DFT (PBEsol) gives P_O (site 3 of 3) in WAlO4 (space group C2/m) (1 in 24) (remark: doubtful: the moment doesn't fit the electron count, so bands are partly filled on this k-mesh) a theoretical widest gap near the Fermi level of 0.776 eV and a theoretical gap between filled and empty levels of 0.000 eV.
DFT (PBEsol) predicts that Ag2UF8 (space group I4/mmm) has a volume of 15.9 Å³ per atom.
DFT (PBEsol) gives WPt3(001) surface (space group Pmmn) (9.7 Å film) a work function of 5.36 eV.
DFT (PBEsol) predicts that Ca2Cu3 (space group P-3m1) has a bulk modulus of 39 GPa.
r²SCAN+D3(BJ) gives Nb2TaMo6 (space group C2/m) (remark: doubtful: it includes the strain energy of another functional's geometry) an energy of formation of -0.10 eV per atom.
r2SCAN meta-GGA gives Co substituting for Sn (6-fold site) in Sn3O4 (space group P21/c) (1 in 12) (remark: doubtful: it includes the strain energy of another functional's geometry) a substitution energy of 3.32 eV.
r²SCAN+SOC predicts that neutral V_Zn in Ba4ZnAl (space group P4/mmm) (24-atom cell) has a density of states within about 0.4 eV of the Fermi level of 0.991 states/eV per atom.
DFT (PBEsol) predicts that Co2Pt2Ni3(001) surface (space group I4/mmm) (12.2 Å film) has a work function of 5.71 eV.